DFT results

InAlSb2 [Cm], -1.5% biaxial strain in the (010) plane
functional: optB88-vdW
hole effective mass mh* harmonically averaged over directions: 0.133 m_0

MgCdH3F [Amm2]
functional: r²SCAN
hole effective mass mh* harmonically averaged over directions: 0.698 m_0

HfGeO4 [I41/a], +3% biaxial strain in the (001) plane, other dimensions held
functional: rev-vdW-DF2
remark: doubtful
hole effective mass mh* harmonically averaged over directions: 2.953 m_0

CSiO4 [I41md], +1.2% uniaxial strain along [110]
functional: PBEsol
hole effective mass mh* harmonically averaged over directions: 2.216 m_0
E_strained − E_unstrained: 0.346 meV/atom
uniaxial stress (+ tensile, − compressive): 1.167 GPa

Ca2TiSnO6 [Amm2]
functional: r²SCAN
hole effective mass mh* harmonically averaged over directions: 1.481 m_0

Ge4N4OS [Cm]
functional: vdW-DF-cx
hole effective mass mh* harmonically averaged over directions: 2.101 m_0

In2AlPAs2 [Cm], -0.8% uniaxial strain along [010]
functional: LDA
hole effective mass mh* harmonically averaged over directions: 0.119 m_0
E_strained − E_unstrained: 0.525 meV/atom
uniaxial stress (+ tensile, − compressive): -0.756 GPa

Be2InN2Cl [P-6m2], on the lattice of Be2YN2Cl
functional: mBJ
remark: doubtful
hole effective mass mh* harmonically averaged over directions: 1.039 m_0